Calculated properties

Ti₂Nb₃Co₄CuGe₄Si in I4̄m2, no. 119, temperature: 300; Boltzmann equation in r2SCAN; isotropic average of the lattice thermal conductivity at room temperature at the r2SCAN level: 18.3 W/mK; minimum over directions of the lattice thermal conductivity κl at room temperature from r2SCAN Boltzmann transport: 11.87 W/mK; anisotropy factor κ_lat(max)/κ_lat(min) at room temperature from the BTE with the r2SCAN meta-GGA: 1.81; average phonon broadening relative to mode frequency at room temperature from the BTE with the r2SCAN functional: 0.36 %; fraction of the phonon thermal conductivity carried by interband tunneling at room temperature (r2SCAN BTE): 1.42 %
TiWNi₆ in P6̄m2, no. 187; DFT (r2SCAN); mass density: 10.54 g/cm³; energy above the convex hull of competing phases: 23 meV/atom; cohesive energy: 5.32 eV atom⁻¹; density of states at the Fermi level: 0.40 per eV per atom
Ba6Y17InO32 in Pm; r2SCAN+rVV10; calculated Kane energy parameter of the lowest vertical band-to-band transition: 0.00 eV
TaNbC₂ in P6₃/mmc, no. 194; DFT (r2SCAN); shear elastic modulus: 218 GPa; tensile modulus: 534 GPa
Na₂WMoO₆ in Fm3̄m, no. 225; DFT (r2SCAN); lowest principal plasma energy: 5.10 eV; second-highest principal plasma energy divided by the highest: 1; flat-surface solar absorptance: 36 %; visible light transmittance of a film 200 nm thick: 5 %; plasmonic quality factor −ε1/ε2 at 555 nm: 0.57; optical reflectivity at a wavelength of 555 nm: 33 %
In₃AsSe₃ (0 1 0) in Cm, no. 8; r2SCAN+rVV10; ionisation energy: 5.48 eV
CrB-type tantalum monoboride (0 1 0); DFT (r2SCAN); electron work function: 4.82 eV [lab value: TaB (Cmcm): work function = 2.9 eV]
chalcopyrite InGaP₂ (1 1 0); r2SCAN+rVV10; ionisation energy: 5.50 eV